Calculated properties

MoSi2-type OsAl<sub>2</sub>, spin-unpolarized / r²SCAN / density 9.79 g/cm³ / cohesive energy 5.73 eV/atom
BiNBr<sub>3</sub> (F222, no. 22) / r²SCAN / density 3.71 g/cm³ / energy above competing phases 11 meV/atom / cohesive energy 2.88 eV/atom
K2NaBi (P63/mmc) / r2SCAN+rVV10 / density 3.33 g/cm³ / cohesive energy 1.91 eV/atom
NdFeN<sub>2</sub> (P3<sub>1</sub>21, no. 152) / r²SCAN / density 6.64 g/cm³ / energy above competing phases -23 meV/atom
GeAs (Fm-3m) / r2SCAN+D4 / density 6.40 g/cm³ / energy above competing phases 186 meV/atom / states at Fermi level 0.29 per eV per atom; vs experimental value: GeAs (tetragonal high-pressure phase (distorted NaCl), quenched, I4mm): density = 6.1 g/cm³ (X-ray density)
HfTaGaC (P6<sub>3</sub>mc, no. 186) / PBE / density 11.99 g/cm³ / energy above competing phases -23 meV/atom / cohesive energy 6.92 eV/atom / states at Fermi level 0.26 per eV per atom
Li<sub>2</sub>MgPb (F-43m, no. 216) / r²SCAN / density 5.03 g/cm³ / cohesive energy 2.26 eV/atom / states at Fermi level 0.084 per eV per atom
Gd<sub>6</sub>MgZnAl<sub>2</sub> (Cmm2, no. 35) / PBE / density 6.62 g/cm³ / energy above competing phases 44 meV/atom / cohesive energy 3.38 eV/atom / states at Fermi level 1.25 per eV per atom
Ni<sub>3</sub>Si<sub>3</sub>Se<sub>2</sub>S (Pmn2<sub>1</sub>, no. 31) / PBE / density 5.34 g/cm³ / energy above competing phases 206 meV/atom / cohesive energy 4.36 eV/atom / states at Fermi level 0.18 per eV per atom
LiNdS<sub>2</sub> (Cm, no. 8) / r²SCAN / density 3.91 g/cm³ / energy above competing phases 84 meV/atom
Hf<sub>4</sub>NiCu (I422, no. 97) / PBE / density 12.62 g/cm³ / energy above competing phases 43 meV/atom / cohesive energy 5.86 eV/atom / states at Fermi level 0.95 per eV per atom
CrAs (Pnma) / PBE / density 6.80 g/cm³ / energy above competing phases -28 meV/atom / cohesive energy 3.75 eV/atom / states at Fermi level 0.42 per eV per atom; vs experimental value: density = 6.81 g/cm³ (B31 (MnP type))
manganese(II) pyroarsenate (C2/m, no. 12) / r2SCAN+U / density 4.41 g/cm³ / energy above competing phases -14 meV/atom
β-BaZn<sub>2</sub>As<sub>2</sub> (I4/mmm, no. 139) / r²SCAN / density 6.02 g/cm³ / energy above competing phases 28 meV/atom / cohesive energy 2.96 eV/atom
BiCdO<sub>3</sub> (R3, no. 146) / r2SCAN+D4 / density 8.55 g/cm³ / energy above competing phases 0 meV/atom
Cs<sub>3</sub>PdIn<sub>2</sub>As<sub>3</sub> (P-62m, no. 189) / r2SCAN+rVV10 / density 5.28 g/cm³ / cohesive energy 2.87 eV/atom / states at Fermi level 0.044 per eV per atom
Sc<sub>2</sub>V<sub>3</sub>C<sub>5</sub> (C2/m, no. 12) / PBE / density 4.94 g/cm³ / energy above competing phases 142 meV/atom / cohesive energy 6.76 eV/atom / states at Fermi level 0.34 per eV per atom
FeBe3 (I4/mmm) / r²SCAN / density 4.18 g/cm³ / cohesive energy 4.08 eV/atom
LiBeN (P2<sub>1</sub>/c, no. 14) / r²SCAN / density 1.97 g/cm³ / energy above competing phases -84 meV/atom / cohesive energy 4.39 eV/atom
RhGe (Pnma) / r²SCAN / density 9.65 g/cm³ / energy above competing phases -58 meV/atom / cohesive energy 5.22 eV/atom / states at Fermi level 0.46 per eV per atom; vs experimental value: density = 9.7 g/cm³ (experimental, not X-ray)
SrGa4 (I4/mmm) / r²SCAN / density 5.82 g/cm³ / cohesive energy 3.11 eV/atom / states at Fermi level 0.18 per eV per atom
EuPt<sub>3</sub>In (R-3m, no. 166) / PBE / density 14.01 g/cm³ / energy above competing phases 84 meV/atom / cohesive energy 4.87 eV/atom / states at Fermi level 1.15 per eV per atom
WCo<sub>2</sub>Pd<sub>2</sub> (C2/m, no. 12) / r²SCAN / density 12.62 g/cm³ / energy above competing phases 170 meV/atom / cohesive energy 5.00 eV/atom / states at Fermi level 0.47 per eV per atom
LiNiO2 (P-1) / r2SCAN+U / density 4.91 g/cm³ / energy above competing phases 17 meV/atom; vs experimental value: LiNiO2 (rhombohedral CsCl2I type, R-3m): density = 4.81 g/cm³
Mg<sub>2</sub>IrGa (F-43m, no. 216) / r²SCAN / density 8.28 g/cm³ / cohesive energy 3.69 eV/atom / states at Fermi level 0.39 per eV per atom
BaTcO<sub>3</sub> (P6<sub>3</sub>/mmc, no. 194) / r²SCAN / density 6.33 g/cm³ / energy above competing phases 101 meV/atom / cohesive energy 5.68 eV/atom
Tl<sub>2</sub>PdSnSe<sub>4</sub> (I4/mcm, no. 140) / r²SCAN / density 7.04 g/cm³ / energy above competing phases 10 meV/atom / cohesive energy 3.17 eV/atom
BaEu<sub>2</sub>PdO<sub>5</sub> (P4/mbm, no. 127) / r²SCAN / density 7.97 g/cm³ / energy above competing phases -9 meV/atom / cohesive energy 5.31 eV/atom
Ta<sub>4</sub>C<sub>3</sub>Sb<sub>2</sub> (P-3m1, no. 164), spin-unpolarized / r2SCAN+rVV10 / density 11.87 g/cm³ / cohesive energy 7.39 eV/atom / states at Fermi level 0.404 per eV per atom
SrCaCrTcO<sub>6</sub> (P2<sub>1</sub>, no. 4) / r²SCAN / density 5.40 g/cm³ / energy above competing phases 5 meV/atom / cohesive energy 5.64 eV/atom / states at Fermi level 0.35 per eV per atom
Na<sub>2</sub>Ga<sub>2</sub>Sb<sub>2</sub>O<sub>7</sub> (P-3, no. 147) / PBE / density 4.20 g/cm³ / energy above competing phases -3 meV/atom / cohesive energy 4.31 eV/atom
Ba<sub>2</sub>PdO<sub>2</sub>I<sub>2</sub> (I4/mmm, no. 139) / r2SCAN+rVV10 / density 6.13 g/cm³ / cohesive energy 4.42 eV/atom / states at Fermi level 0.418 per eV per atom